## gaseous HfCpMe3, name: (cyclopentadienyl)trimethylhafnium
PBE0-D3(BJ)//ωB97X-D3(BJ) results
remark: not checked against measurements
vertical ionisation energy (VIE): 8.59 eV
adiabatic ionization energy: 8.21 eV

## gaseous SiH2(SiMe3), name: dihydrido(trimethylsilyl)silicon
ωB97M-V//ωB97X-D3(BJ) results
remark: not checked against measurements
vertical ionisation energy (VIE): 7.58 eV
vertical electron affinity (VEA): 0.97 eV
electron affinity (adiabatic): 1.63 eV
vertical detachment energy of the anion: 2.24 eV

## gaseous AsCl2Br, name: bromodichloroarsine
ωB97M-V//ωB97X-D3(BJ) results
vertical ionisation energy (VIE): 10.48 eV

## gaseous SnCl2(py), name: dichloro(pyridine)tin
r2SCAN-D4//ωB97X-D3(BJ) results
remark: not checked against measurements
vertical ionisation energy (VIE): 8.54 eV
adiabatic ionization energy: 8.06 eV
vertical electron affinity (VEA): 0.63 eV
electron affinity (adiabatic): 1.14 eV
vertical detachment energy of the anion: 1.44 eV

## gaseous ZnCp, name: (cyclopentadienyl)zinc
B2GP-PLYP-D3(BJ)//ωB97X-D3(BJ) results
remark: not checked against measurements
vertical ionisation energy (VIE): 7.87 eV
adiabatic ionization energy: 7.54 eV
vertical electron affinity (VEA): 1.19 eV
electron affinity (adiabatic): 1.87 eV
vertical detachment energy of the anion: 2.68 eV

## gaseous c-C2H4O, name: ethylene oxide
B2GP-PLYP-D3(BJ)//ωB97X-D3(BJ) results
vertical ionisation energy (VIE): 10.71 eV
adiabatic ionization energy: 10.48 eV

## gaseous PH(tBu), name: (tert-butyl)hydridophosphorus
ωB97M-V//ωB97X-D3(BJ) results
remark: not checked against measurements
vertical ionisation energy (VIE): 8.41 eV
adiabatic ionisation energy to the rearranged cation: 6.68 eV
vertical electron affinity (VEA): 1.01 eV
electron affinity (adiabatic): 1.10 eV
vertical detachment energy of the anion: 1.12 eV

## gaseous GaOI, name: iodooxogallium
ωB97M-V//ωB97X-D3(BJ) results
remark: not checked against measurements
vertical ionisation energy (VIE): 9.75 eV
adiabatic ionization energy: 9.52 eV
electron affinity (adiabatic): 1.95 eV